1. Ba2RhAgIn6 (P-3m1): r²SCAN mean Bader basin volume (Ba) 28.3 Å³, mean Bader basin volume (Rh) 21.6 Å³, mean Bader basin volume (Ag) 22.8 Å³, mean Bader basin volume (In) 28.8 Å³
2. OsCl3 (R-3m): r²SCAN+rVV10 mean Bader basin volume (Os) 13.8 Å³, mean Bader basin volume (Cl) 26.3 Å³
3. BaRh2Al9 (P6/mmm): r²SCAN mean Bader basin volume (Ba) 27.9 Å³, mean Bader basin volume (Rh) 39.3 Å³, mean Bader basin volume (Al) 13.7 Å³
4. Zr5Ta (Cm): r²SCAN mean Bader basin volume (Zr) 21.1 Å³, mean Bader basin volume (Ta) 28.3 Å³
5. Y3NiPd2 (P4/mmm): r²SCAN mean Bader basin volume (Y) 15.6 Å³, mean Bader basin volume (Ni) 23.6 Å³, mean Bader basin volume (Pd) 26.8 Å³
6. Yb2Pt (Pnma): r²SCAN mean Bader basin volume (Yb) 18.5 Å³, mean Bader basin volume (Pt) 36.1 Å³
7. Cr2PaMoO8 (C2): r²SCAN+U mean Bader basin volume (Cr) 7.8 Å³, mean Bader basin volume (Pa) 14.6 Å³, mean Bader basin volume (Mo) 9.7 Å³, mean Bader basin volume (O) 11.2 Å³
8. CsGeVI6 (C2): r²SCAN+U+rVV10 mean Bader basin volume (Cs) 40.5 Å³, mean Bader basin volume (Ge) 18.7 Å³, mean Bader basin volume (V) 11.8 Å³, mean Bader basin volume (I) 48.4 Å³
9. KMnSbI6 (P312): r²SCAN+U+rVV10 mean Bader basin volume (K) 22.6 Å³, mean Bader basin volume (Mn) 13.7 Å³, mean Bader basin volume (Sb) 23.1 Å³, mean Bader basin volume (I) 51.3 Å³
10. Ca2ScPd2 (P4/mbm): r²SCAN mean Bader basin volume (Ca) 14.7 Å³, mean Bader basin volume (Sc) 21.1 Å³, mean Bader basin volume (Pd) 32.8 Å³
11. BaAu2GaGe (P4/nmm): r²SCAN mean Bader basin volume (Ba) 25.3 Å³, mean Bader basin volume (Au) 26.3 Å³, mean Bader basin volume (Ga) 16.9 Å³, mean Bader basin volume (Ge) 19.7 Å³
12. Fr2MoCl6 (Fm-3m): r²SCAN+U+rVV10 mean Bader basin volume (Fr) 39.3 Å³, mean Bader basin volume (Mo) 12.3 Å³, mean Bader basin volume (Cl) 30.7 Å³
13. LaAg(SeO4)2 (P-1): r²SCAN mean Bader basin volume (Ag) 20.2 Å³, mean Bader basin volume (La) 17.8 Å³, mean Bader basin volume (Se) 8.2 Å³, mean Bader basin volume (O) 15.2 Å³
14. NiIrGaAl (P4mm): r²SCAN mean Bader basin volume (Ni) 14.3 Å³, mean Bader basin volume (Ir) 20.8 Å³, mean Bader basin volume (Ga) 11.1 Å³, mean Bader basin volume (Al) 4.9 Å³
15. W5N6 (P63/mcm): r²SCAN mean Bader basin volume (W) 11.2 Å³, mean Bader basin volume (N) 10.0 Å³
16. Mg14AlSi (Amm2): r²SCAN mean Bader basin volume (Mg) 13.8 Å³, mean Bader basin volume (Al) 47.8 Å³, mean Bader basin volume (Si) 48.3 Å³
17. Hf3CS3 (P21/m): r²SCAN mean Bader basin volume (Hf) 12.2 Å³, mean Bader basin volume (C) 15.0 Å³, mean Bader basin volume (S) 24.0 Å³
18. Ag5Sc2F12 (C2/m): r²SCAN mean Bader basin volume (Ag) 18.8 Å³, mean Bader basin volume (Sc) 8.0 Å³, mean Bader basin volume (F) 12.4 Å³
19. Nb3Ir2In3 (P-62m): r²SCAN mean Bader basin volume (Nb) 14.7 Å³, mean Bader basin volume (Ir) 20.9 Å³, mean Bader basin volume (In) 20.3 Å³
20. Ca2IrCuGa (Imm2): r²SCAN mean Bader basin volume (Ca) 14.3 Å³, mean Bader basin volume (Ir) 31.1 Å³, mean Bader basin volume (Cu) 20.6 Å³, mean Bader basin volume (Ga) 21.9 Å³
21. Sc2OSe2 (Ibam): r²SCAN mean Bader basin volume (Sc) 10.2 Å³, mean Bader basin volume (O) 13.2 Å³, mean Bader basin volume (Se) 28.7 Å³
22. C10H16N8O3 (I41): r²SCAN+rVV10 mean Bader basin volume (C) 8.3 Å³, mean Bader basin volume (H) 4.2 Å³, mean Bader basin volume (O) 17.3 Å³, mean Bader basin volume (N) 13.4 Å³
23. Pt2Te (C2/m): r²SCAN mean Bader basin volume (Pt) 18.9 Å³, mean Bader basin volume (Te) 20.2 Å³
24. Mg3Sb2 (C2/m): r²SCAN+rVV10 mean Bader basin volume (Mg) 7.8 Å³, mean Bader basin volume (Sb) 55.7 Å³